Calculated properties

With DFT-PBEsol, we obtain for PdS5 [C2/m] a lowest optical phonon frequency at Γ (imaginary shown as negative) of -226.8 cm⁻¹.

With DFT-r2SCAN, we obtain for MnCu2NiTe4 [P-42m] a V/N of 25 Å3/atom.